{"formula": "ClF3 adsorbed on dried amorphous SiO2, with strained, exposed Si and 1.4 free OH per nm²", "case": "coverage 0.69 per nm², intact", "xc": "r2SCAN+rVV10", "remark": "one small patch, and a learned potential made the glass; the surface is metastable, as it has a lower form; at best metastable, as a reacted form is lower in r2SCAN+rVV10", "deformation energy of the surface [eV]": 0.04, "deformation energy of the adsorbate [eV]": 0.03, "interaction energy of the deformed adsorbate and surface [eV]": -0.74, "nonlocal dispersion term of the adsorption energy [eV]": -0.33, "zero-point energy change on adsorption [eV]": 0.03, "highest harmonic wavenumber of the adsorbate [cm-1]": 719}
{"formula": "phosphorus adatom on a free-standing trigonal-prismatic (2H) MoSe2 monolayer", "xc": "HSE06 hybrid DFT", "remark": "the same atoms are lower as another defect; such sites, shapes and spins missed their lab check", "height of the P atom above the sheet's outer atomic plane (charge 0) [Å]": 2.13, "Bader charge of the P atom (charge 0) [e]": 0.05, "net spin moment (charge -1) [μB]": 0.0, "distance from the P atom to its nearest neighbour, Se (charge -1) [Å]": 2.09, "height of the P atom above the sheet's outer atomic plane (charge -1) [Å]": 2.10, "Bader charge of the P atom (charge -1) [e]": -0.06}
{"formula": "bare TiN(100)", "case": "reaction [C6H13S]* + Ru(tmm)(CO)3 → [C6H13S]Ru(tmm)(CO)2* + CO (Ru(tmm)(CO)3 = tricarbonyl(trimethylenemethane)ruthenium) at a full inhibitor layer of hexanethiol (bound by HexSH → C6H13S* + ½ H2; 5.6 per nm²), less one molecule per cell,, 1.78 nm² cell, gas at 10 Pa", "xc": "transition-state theory on r2SCAN+rVV10", "remark": "not checked against measurements; a higher saddle may lie on the way; an unconfirmed saddle; its electronic state is in doubt; other bonds change too; with estimated vibrations", "Arrhenius activation energy of the reaction from the adsorbed state (250 °C) [eV]": 2.89, "log10 of the prefactor of the reaction from the adsorbed state in s⁻¹ (250 °C)": 11.3, "log10 of the rate constant of the reaction from the adsorbed state in s⁻¹ (250 °C)": -16.5}
{"formula": "the gas-phase dissociation TiF4(PH3) → TiF4 + PH3", "xc": "ωB97M-V//ωB97X-D3(BJ)", "remark": "not checked against measurements", "bond dissociation energy at 0 K [eV]": 0.17}
{"formula": "Si(100)-(2×1):H with one H on each dimer atom", "case": "etch step (*Si)2(*SiH)SiF + HCl(g) → (*Si)2SiClF + *SiH2 (HCl breaking the Si-Si dimer bond), surface unit cell of 1.18 nm²", "xc": "ωB97M-V//r2SCAN+rVV10 with a CCSD(T) cluster correction", "remark": "not checked against measurements", "adsorption energy before reaction (negative if bound) [eV]": -0.23, "reaction energy (from the separated reactants to the product) [eV]": -1.14}
{"formula": "β-ZrF4 (100) surface", "case": "ligand transfer F* + AlCl(CH3)2 → Cl* + AlF(CH3)2, which hands Cl to a top Zr atom (originally bonded to 6 F), surface unit cell of 1.54 nm²", "xc": "HSE06-D3(BJ)//r2SCAN+rVV10", "remark": "not checked against measurements", "adsorption energy before reaction (negative if bound) [eV]": -1.70, "reaction energy (from the separated reactants to the separated products) [eV]": 0.03, "reaction energy (from the separated reactants to the adsorbed products, before desorption) [eV]": -1.61, "desorption energy of the gaseous product [eV]": 1.64}
{"formula": "monoclinic HfO2", "sg": "P21/c", "case": "C on O's site next to C on O's site, charge -1, at a 4-fold site of O and a 3-fold site of O, C1 symmetry, atom: one of the defect's two C, with 1 C and 4 Hf as neighbours", "xc": "r2SCAN meta-GGA", "on-site force constant (stiffest axis, with all other atoms held) [eV/Å²]": 28.5, "on-site force constant (middle axis, with all other atoms held) [eV/Å²]": 25.5, "on-site force constant (softest axis, with all other atoms held) [eV/Å²]": 11.9}
{"formula": "RhAl(001)/BaTiO3(001)/RhAl(001) capacitor (P4mm film, Rh-terminated electrodes) under short-circuit boundary conditions", "case": "17 cation layers, BaO-terminated, CsCl-type RhAl strained to match the film, abrupt interfaces, single domain", "xc": "LDA on r2SCAN+rVV10 geometries", "remark": "not checked against measurements; the electrode is strained by up to 5.7%; a band edge may be pinned at the Fermi level", "out-of-plane electric field in the film (negative if it opposes the polarization) [MV/cm]": 0.2}
{"formula": "GaInZnO4", "sg": "R3m", "case": "point defect Sc_Ga, modeled as ordered, uncharged defects at 1E20/cm³", "xc": "HSE06 (partly with r2SCAN force constants) + T-matrix and Boltzmann transport", "remark": "the same calculation in r2SCAN missed its lab check; the real, disordered material conducts heat much less well", "lattice thermal conductivity at 300 K (perpendicular to c) [W/(m K)]": 27.6, "lattice thermal conductivity at 300 K (along c) [W/(m K)]": 19.4}
{"formula": "pristine Mo(110)", "case": "intact adsorbed MeSO3H, at a coverage of 0.89/nm²", "xc": "r2SCAN on r2SCAN+rVV10 geometries", "remark": "at best metastable, as a reacted form is lower", "work function with the adsorbate [eV]": 3.23}
{"formula": "bcc Mo(110) / MnP-type PtSi(010) junction", "case": "stack order bottom → top, 14:3 coincidence-lattice match, strained by at most 2.1%, twist angle 6° between consecutive crystals' close-packed rows", "xc": "DFT (PBEsol)", "remark": "the same calculation in r2SCAN missed its lab check; an idealized interface", "work of adhesion (between the lower Mo and the upper PtSi) [J/m²]": 3.76}
{"formula": "a free-standing (111) film of 5 cation layers cut from polar orthorhombic (Pca21) Hf0.5Zr0.5O2", "case": "polar axis c, Hf and Zr in alternate planes, 1×2 cell, with 3 × (F⁻ added on the positive face and O replaced by F on the negative face) per 91 Å² cell", "xc": "r2SCAN+rVV10", "remark": "the same calculation in HSE06 missed its lab check; the k-mesh can miss a band edge", "ionisation energy (from the bulk band edge, polarization's positive face) [eV]": 7.23, "ionisation energy (from the bulk band edge, polarization's negative face) [eV]": 6.64}
{"formula": "O at an interstitial site in amorphous In-Ga-Zn oxide (In:Ga:Zn = 1:3:2 at. ratio)", "case": "at a site where it rests at charge 0 as a peroxide ion, with O bonded to Zn at 1.98 Å, Zn at 2.07 Å, and O bonded to Ga at 1.85 Å, Ga at 2.13 Å, Fermi level at the conduction band minimum, against ½O2", "xc": "DD-PBE0", "remark": "a learned potential made the glass; not checked against measurements, and a related check on crystals missed; a single hole may be bound too weakly; one site in one model; includes a lasting rearrangement of the glass", "formation energy (charge -1) [eV]": -0.40}
{"formula": "amorphous Al2O3 slab terminated by 7.2 F per nm²", "case": "MoOCl4 adsorbed, supercell area 1.11 nm², p_gas = 10 Pa", "xc": "transition-state theory on r2SCAN+rVV10", "remark": "not checked against measurements; includes a rearrangement of the surface; one patch of a glass that a learned potential made; the slab has a lower form", "log10 of the equilibrium fractional coverage by the intact molecule, ignoring reactions (250 °C)": -2.0}
{"formula": "pristine Ru(0001)", "case": "O atom (bonded to C, and to Ru of the surface; one of 2 alike) of intact adsorbed RuCpEt(CO)2, at a coverage of 0.99/nm²", "xc": "r2SCAN ΔSCF on r2SCAN+rVV10 geometries", "remark": "its lab check passed, but had no case like this; at best metastable, as a reacted form is lower", "core-level O 1s binding energy (from the Fermi level, calibrated to one measured line) [eV]": 530.85}
{"formula": "the gas-phase reaction SiH3I → SiH2I + H", "xc": "r2SCAN-D4//PBE0-D3(BJ)", "bond dissociation enthalpy at 298 K [kJ/mol]": 355.5}
{"formula": "β-Ga2O3", "case": "point defect Ni_Ga, charge -1, spin 1, on the Ga site with 6 O at a mean 2.00 Å, about Cs symmetry, nucleus: Ga with 6 O at 1.90 to 2.12 Å, 3.02 Å from the atom with the most spin, mean of 2 alike", "xc": "HSE06 hybrid DFT", "remark": "the isotropic part lacks core polarization", "isotropic ⁶⁹Ga hyperfine coupling a [MHz]": -6.30, "axial ⁶⁹Ga hyperfine coupling b (A∥ = a + 2b) [MHz]": 0.51}
{"formula": "Mo at the Rh(111)/β-Si3N4(0001) coincidence interface", "case": "solute in place of Rh, 0.8 Å away from the interface plane, areal density one solute per 1.56 nm², 25:3 cell matching, rotation angle 30°, Si3N4 in-plane strains of 2% and 2%", "xc": "r2SCAN meta-GGA", "remark": "not checked against measurements; an idealized interface, with no sites tried inside the Si3N4", "segregation energy from a substitutional site in bulk Rh (negative if bound) [eV]": -0.07}
{"formula": "gas-phase reaction Zr(OEt)4 + H2S → Zr(OEt)3(SH) + EtOH", "xc": "PBE0-D3(BJ)", "magnitude of the transition state's imaginary frequency [cm-1]": 770, "S-H distance in the transition state (breaking bond) [Å]": 1.558, "Zr-O distance in the transition state (breaking bond) [Å]": 2.093, "O-H distance in the transition state (forming bond) [Å]": 1.292, "Zr-S distance in the transition state (forming bond) [Å]": 2.928}
{"formula": "gaseous CoCl", "case": "name: cobalt monochloride", "xc": "r2SCAN-D4//ωB97X-D3(BJ)", "remark": "not checked against measurements", "adiabatic ionization energy [eV]": 8.70, "vertical electron affinity [eV]": 1.54, "adiabatic electron affinity [eV]": 1.57, "anion vertical detachment energy [eV]": 1.84}
{"formula": "the gas-phase oxygen transfer CuCl + N2O → CuOCl + N2", "xc": "r2SCAN-D4//ωB97X-D3(BJ)", "remark": "the same calculation in ωB97M-V missed its lab check on transition metals' reaction enthalpies", "reaction enthalpy at 298 K [kJ/mol]": -68.4}
{"formula": "oxygen vacancy near the Si4O5N2/Si(001) interface", "case": "0.3 Å into the amorphous Si4O5N2 from interface 1, total charge +1, reaction: Si-H-Si → Si-Si + H on a nearby anion", "xc": "r2SCAN + harmonic transition-state theory", "remark": "one path at one site in one model; an end point may not be fully relaxed; more than one step, with one saddle converged; the path dips below its start; only H's modes are counted; no tunnelling; not checked against measurements", "kinetic isotope effect on the forward rate, hydrogen over deuterium (at 125 °C)": 2.1, "kinetic isotope effect on the forward rate, hydrogen over deuterium (at 400 °C)": 1.7}
{"formula": "aqueous cleavage of the B-O bond of [B(OH)F2-OSiH3]⁻ (a cluster model of borosilicate glass) by HF with H3O⁺", "case": "3 further explicit waters, etchant at 1 mol/L, its parts already together, dissociative path", "xc": "ωB97M-V/SMD//B3LYP-D4", "remark": "this method missed its lab check", "gas-phase electronic part of the Gibbs energy barrier at 25 °C [kJ/mol]": 36.3, "continuum solvation part of the Gibbs energy barrier at 25 °C [kJ/mol]": 13.6, "zero-point part of the Gibbs energy barrier at 25 °C [kJ/mol]": -4.1, "thermal enthalpy part of the Gibbs energy barrier at 25 °C [kJ/mol]": 3.3, "entropic (-TΔS) part of the Gibbs energy barrier at 25 °C [kJ/mol]": -7.1}
{"formula": "a Ge dangling bond (backed by two Ge and one O) near the interface of GeO2 on Ge(001)", "case": "0.9 Å into the Ge from interface 1, total charge +1, reaction: Ge-H + H in a bond of the channel → bare Ge + H2", "xc": "r2SCAN meta-GGA", "remark": "one path at one site in one model; not checked against measurements", "energy of the initial state relative to the neutral dangling bond alone, H2 in the gas and a hole at the valence edge of Ge [eV]": 0.38, "energy of the final state relative to the neutral dangling bond alone, H2 in the gas and a hole at the valence edge of Ge [eV]": 0.45}
{"formula": "4H-SiC", "case": "H_i-B_C associate, 4H polytype, charge 0, on the C site with 4 Si at 1.89 Å, atom: Si with 3 C at 1.88 to 1.91 Å and 1 B at 1.94 Å, 1.9 Å from the defect", "xc": "r2SCAN meta-GGA", "Bader charge of Si (ground state) [e]": 2.60, "change in the Bader charge of Si (from the perfect crystal) [e]": -0.13}
{"formula": "a-Ta2O5 with a surface OH coverage of 4.7 per nm²", "case": "bis(ethylcyclopentadienyl)ruthenium adsorbed on a full inhibitor layer of (dimethylamino)trimethylsilane (bound by SiMe3(NMe2) + H* → SiC3H9* + C2H7N; 3.9 per nm²), less one molecule per cell,, 1.27 nm² surface unit cell", "xc": "r2SCAN+rVV10", "remark": "crowded by its periodic images; one patch of a glass that a learned potential made; the slab has a lower form", "shortest distance from the molecule's H to an inhibitor's H [Å]": 2.13, "height of the precursor's Ru above the undisturbed layer's top heavy atom [Å]": 2.5, "net Bader charge of the adsorbed molecule [e]": -0.01}
{"formula": "O vacancy in the vicinity of the a-In3GaZn2O8/a-HfO2 interface", "case": "1.2 Å into the amorphous HfO2 from interface 2, total charge +1, reaction: H in the O vacancy → the vacancy + H on a nearby anion", "xc": "HSE06 hybrid DFT", "remark": "one path at one site in one model; the products have a lower arrangement; not checked against measurements", "reverse barrier [eV]": 0.44, "reaction energy (final less initial state) [eV]": 1.34}
{"formula": "bare C54-TiSi2(001)", "case": "H2 adsorbed, 1.57 nm² cell", "xc": "optB88-vdW//r2SCAN+rVV10", "remark": "not checked against measurements; the slab has a lower form", "molecular adsorption energy (negative if bound) [eV]": -0.37}
{"formula": "bare W(110) surface", "case": "reaction Hf(NMe2)4 → C8H23HfN4* + H* (by C-H scission; Hf(NMe2)4 = tetrakis(dimethylamido)hafnium) at a full inhibitor layer of benzenethiol (bound by PhSH → C6H5* + S* + ½ H2; 2.0 per nm²), 1.48 nm² surface unit cell", "xc": "r2SCAN+rVV10", "remark": "not checked against measurements; an unconfirmed saddle", "transition-state energy (relative to the separated reactants) [eV]": -0.49, "activation barrier (from the adsorbed state) [eV]": 0.52, "shift of the transition-state energy by the inhibitor (inhibited less uninhibited surface, each at its best site) [eV]": 3.13}
{"formula": "gaseous GeI2", "case": "name: diiodogermylene", "xc": "PBE0-D3(BJ)//ωB97X-D3(BJ)", "remark": "not checked against measurements; probably a little low, as the bonds to iodine come out too short", "vertical electron affinity [eV]": 1.63, "anion vertical detachment energy [eV]": 1.95}
{"formula": "oxygen vacancy in TiN(001)/m-HfO2(010)/TiN(001) stack with 3.7 extra O atoms per nm²", "case": "within the monoclinic HfO2 layer, d = 4.3 Å from the electrode's outermost plane, interface 1, 4 Hf neighbours, 9.4×10¹³ cm^-2", "xc": "HSE06 hybrid DFT", "remark": "one site in one model", "number of Bader electrons that the electrode gains from the defect": 1.06, "shortest distance across the vacancy, Hf-Hf [Å]": 3.75}
{"formula": "gas-phase dissociative ionization e⁻ + SeHPh → SePh + H⁺ + 2 e⁻", "xc": "ωB97M-V//ωB97X-D3(BJ)", "remark": "not checked against measurements", "thermochemical threshold energy at 0 K [eV]": 16.45}